With DFT-PBEsol, we obtain for NiCu (Pmmn) (+0.75% biaxial strain in the (001) plane) a net spin moment of 0.1 Bohr magnetons per atom.